| crystal | space group | theory | result |
|---|---|---|---|
| Hf7Te2S | R-3m, No. 166 | r2SCAN | Allen-Dynes logarithmic average frequency ωln calculated with the r2SCAN functional 6.6 meV; London magnetic penetration depth of the defect-free crystal from r2SCAN 102 nm; clean-limit coherence length (r2SCAN) 114 nm; relative width of the superconducting gap distribution on the Fermi surface (r2SCAN functional) 152 %; λ⟨ω²⟩ 52 meV² |
| Ra7BaPd2Te2 | P-3m1 | r2SCAN | Allen-Dynes logarithmic average frequency ωln calculated with the r2SCAN functional 4.8 meV; λ⟨ω²⟩ 4 meV² |
| AuCu3-type LaSn3 | - | r2SCAN | Allen-Dynes logarithmic average frequency ωln calculated with the r2SCAN functional 7.8 meV; London magnetic penetration depth of the defect-free crystal from r2SCAN 40 nm; clean-limit coherence length (r2SCAN) 84 nm; relative width of the superconducting gap distribution on the Fermi surface (r2SCAN functional) 23 %; electron–phonon coupling constant times mean square phonon energy in r2SCAN 94 meV² |
| Li6RhH8 | Fm-3m | r2SCAN | Allen-Dynes logarithmic average frequency ωln calculated with the r2SCAN functional 69.1 meV; electron–phonon coupling constant times mean square phonon energy in r2SCAN 3879 meV² |
| Tb4Sc3Se7 | R-3m, No. 166 | r2SCAN | Allen-Dynes logarithmic average frequency ωln calculated with the r2SCAN functional 9.7 meV; London magnetic penetration depth of the defect-free crystal 50 nm; clean-limit coherence length (r2SCAN) 67 nm; relative width of the superconducting gap distribution on the Fermi surface (r2SCAN functional) 63 %; electron–phonon coupling constant times mean square phonon energy in r2SCAN 153 meV² |
| BaAu | Cmcm, No. 63 | r2SCAN | Allen-Dynes logarithmic average frequency ωln calculated with the r2SCAN functional 6.3 meV; London magnetic penetration depth of the defect-free crystal from r2SCAN 56 nm; clean-limit coherence length (r2SCAN) 4942 nm; λ⟨ω²⟩ 22 meV² |
| Ti8N7 | Fm-3m, No. 225 | r2SCAN | Allen-Dynes logarithmic average frequency ωln calculated with the r2SCAN functional 34.8 meV; London magnetic penetration depth of the defect-free crystal from r2SCAN 64 nm; clean-limit coherence length (r2SCAN) 12 nm; relative width of the superconducting gap distribution on the Fermi surface (r2SCAN functional) 42 %; electron–phonon coupling constant times mean square phonon energy in r2SCAN 1619 meV² |
| NiZnSi | P4/nmm, No. 129 | r2SCAN | Allen-Dynes logarithmic average frequency ωln calculated with the r2SCAN functional 15.8 meV; London magnetic penetration depth of the defect-free crystal from r2SCAN 32 nm; clean-limit coherence length (r2SCAN) 729 nm; relative width of the superconducting gap distribution on the Fermi surface (r2SCAN functional) 39 %; electron–phonon coupling constant times mean square phonon energy in r2SCAN 231 meV²; clean-limit depairing current density 13 MA/cm² |
| Zr6TaN7 | R-3, No. 148 | r2SCAN | Allen-Dynes logarithmic average frequency ωln calculated with the r2SCAN functional 20.6 meV; London magnetic penetration depth of the defect-free crystal from r2SCAN 38 nm; clean-limit coherence length (r2SCAN) 29 nm; relative width of the superconducting gap distribution on the Fermi surface (r2SCAN functional) 37 %; electron–phonon coupling constant times mean square phonon energy in r2SCAN 1196 meV² |
| Nd9Th | P4/m, No. 83 | r2SCAN | Allen-Dynes logarithmic average frequency ωln calculated with the r2SCAN functional 7.4 meV; London magnetic penetration depth of the defect-free crystal from r2SCAN 74 nm; clean-limit coherence length (r2SCAN) 41 nm; relative width of the superconducting gap distribution on the Fermi surface (r2SCAN functional) 16 %; electron–phonon coupling constant times mean square phonon energy in r2SCAN 72 meV² |
| BaPb | Cmcm, No. 63 | r2SCAN | Allen-Dynes logarithmic average frequency ωln calculated with the r2SCAN functional 7.0 meV; λ⟨ω²⟩ 12 meV² |
| Sc2TcRu | Fm-3m, No. 225 | r2SCAN | Allen-Dynes logarithmic average frequency ωln calculated with the r2SCAN functional 13.6 meV; London magnetic penetration depth of the defect-free crystal from r2SCAN 35 nm; intrinsic coherence length ξ0 62 nm; relative width of the superconducting gap distribution on the Fermi surface (r2SCAN functional) 34 %; electron–phonon coupling constant times mean square phonon energy in r2SCAN 214 meV² |
| ThB12 | Fm-3m, No. 225 | r2SCAN | Allen-Dynes logarithmic average frequency ωln calculated with the r2SCAN functional 55.2 meV; electron–phonon coupling constant times mean square phonon energy in r2SCAN 1409 meV² |
| TbCu2Al | Fm-3m, No. 225 | r2SCAN | Allen-Dynes logarithmic average frequency ωln calculated with the r2SCAN functional 7.5 meV; London magnetic penetration depth of the defect-free crystal from r2SCAN 50 nm; clean-limit coherence length (r2SCAN) 784 nm; electron–phonon coupling constant times mean square phonon energy in r2SCAN 98 meV² |
| SnP | I4mm, No. 107 | r2SCAN | Allen-Dynes logarithmic average frequency ωln calculated with the r2SCAN functional 18.0 meV; London magnetic penetration depth of the defect-free crystal from r2SCAN 31 nm; clean-limit coherence length (r2SCAN) 8742 nm; electron–phonon coupling constant times mean square phonon energy in r2SCAN 189 meV² |
| TaB2 | R-3m, No. 166 | r2SCAN | Allen-Dynes logarithmic average frequency ωln calculated with the r2SCAN functional 32.6 meV; electron–phonon coupling constant times mean square phonon energy in r2SCAN 847 meV² |